Computed values

1. the gas-phase reaction Hf(CH3)2Cp2 + C6H5OH → Hf(OC6H5)(CH3)Cp2 + CH4, second reactant: a molecular model of a phenolic hydroxyl; surface modeled: an oxidised carbon mask, or a resist: ωB97X-D3(BJ) molar reaction entropy ΔrS at T = 298 K and p = 1 bar -45.2 J/(mol K), ΔZPVE from reactants to products -0.2 kJ mol⁻¹
2. Pt2Si (I4/mmm), Pt vacancy: RPBE + transition-state theory with r²SCAN vibrations (remark: the same calculation in r2SCAN missed its lab check on diffusion in compounds) log10 of the defect diffusivity in the basal plane in cm²/s at 300 °C -11.5